formula	space group	case	functional	mean atomic volume [Å³/atom]
InGa3Te3Se	P3m1	-0.75% biaxial strain in the (0001) plane	PET-OMat-S+D3(BJ) (machine-learned potential)	29.4